Computed values

rhombohedral magnesium ferrite (MgFe2O4) (space group R-3m) by r2SCAN meta-GGA => net magnetic moment μ 0.00 Bohr magnetons per atom; vs expt.: MgFe2O4 (spinel, Fd-3m): saturation moment per atom = 0.157 μB
orthorhombic vanadium diselenide (VSe2) (space group Pnnm) by r2SCAN+D4 => net magnetic moment μ 0.00 Bohr magnetons per atom
NbAl2C3 (space group P-3m1) by r2SCAN+rVV10 => net magnetic moment μ 0.00 Bohr magnetons per atom
orthorhombic intermetallic Sc20Mn3Ni4 (space group Amm2) by r2SCAN meta-GGA (remark: the magnetic order is undecided) => net magnetic moment μ 0.00 Bohr magnetons per atom
triclinic CaFe2(CO3)4 (space group P-1) by r2SCAN+U => net magnetic moment μ 0.00 Bohr magnetons per atom
hexagonal Te2SO3 (space group P-6m2) by r2SCAN+rVV10 (remark: the magnetic order is undecided) => net magnetic moment μ 0.05 Bohr magnetons per atom
orthorhombic PtI2Br2 (space group Cmmm) by r2SCAN+rVV10 => net magnetic moment μ 0.00 Bohr magnetons per atom
monoclinic magnesium scandium oxide (Mg2Sc2O5) (space group P2_1/c) by r2SCAN meta-GGA => net magnetic moment μ 0.00 Bohr magnetons per atom
orthorhombic titanium chromium arsenide (TiCrAs) (space group Pnma) by r2SCAN meta-GGA => net magnetic moment μ 0.00 Bohr magnetons per atom
tetragonal MnGeO4 (space group I4_1md) by r2SCAN meta-GGA => net magnetic moment μ 0.00 Bohr magnetons per atom
triclinic barium cobalt tin nitride (BaCo2SnN2) (space group P-1) by r2SCAN meta-GGA (remark: the magnetic order is undecided) => net magnetic moment μ 0.59 Bohr magnetons per atom
Fe2Al7Si2 (space group P21/c) by r2SCAN meta-GGA => net magnetic moment μ 0.00 Bohr magnetons per atom